First-principles data

Al5Cu3 (space group C2/m, no. 12) / PBEsol / N(E) within ~0.2 eV of EF 0.328 states/eV per atom
Co6W (space group I4/mmm, no. 139) / TM (remark: doubtful) / N(E) within ~0.2 eV of EF 1.006 states/eV per atom
CoNi3Si2 (space group P-6m2, no. 187) / rSCAN / N(E) within ~0.2 eV of EF 0.613 states/eV per atom
AlMg2Ni (space group P63/mmc, no. 194), uniaxially strained by +1.5% along [1-100], zero transverse strain / PBEsol / N(E) within ~0.2 eV of EF 0.364 states/eV per atom / strain energy per atom 1.539 meV per atom / stress along the uniaxial loading direction (positive for tension) 1.977 GPa
Au2LiP2Yb (space group P-3m1, no. 164) / PBEsol (remark: doubtful: two programs disagree under PBEsol) / N(E) within ~0.2 eV of EF 1.158 states/eV per atom
HfVAg (space group P4/nmm) / r2SCAN+SOC / N(E) within ~0.2 eV of EF 0.957 states/eV per atom
alpha-Fe, +3% (110) biaxial strain / r²SCAN / N(E) within ~0.2 eV of EF 0.676 states/eV per atom / mean magnitude of the group velocity on the Fermi surface 4.950 10⁵ m/s / spin polarization near the Fermi level -66.89 % / max. atomic spin moment ms 2.848 μ_B [experimental value: unstrained Fe (Im-3m): ordered moment 2.18 μB (for Fe, net of 3d and 4s parts, neutron diffraction)]
Ti2CoNiSi2 (space group R3m), +2% biaxial strain in the (0001) plane / PBEsol (remark: doubtful: the average over energy may be far from the value at the Fermi level itself, and can even change the other way) / N(E) within ~0.2 eV of EF 0.730 states/eV per atom
As2CrSe6 (space group R3, no. 146) / r2SCAN+rVV10 / N(E) within ~0.2 eV of EF 0.582 states/eV per atom / spin polarization near the Fermi level 69.97 % / max. atomic spin moment ms 2.946 μ_B
YRuAu (space group Imma) / HLE17 / N(E) within ~0.2 eV of EF 0.910 states/eV per atom
Mg4Sc5Ni (space group P4/mmm), +1% uniaxial strain along [001] / LDA / N(E) within ~0.2 eV of EF 1.031 states/eV per atom / strain energy per atom 0.215 meV per atom / stress along the uniaxial loading direction (positive for tension) 0.335 GPa
In2Ga2BAs5 (space group R3m), -4.5% biaxial strain in the (0001) plane / MS0 / N(E) within ~0.2 eV of EF 0.032 states/eV per atom